Computed values

Crystal	Functional	Remark	Electron injection barrier [eV]	Hole injection barrier [eV]
cubic PaN(111)/orthorhombic MgB$_7$(001) interface	r²SCAN+rVV10 with HSE06 band edges	this method failed a lab check: a barrier's change between two metals on one substrate	0.576	1.58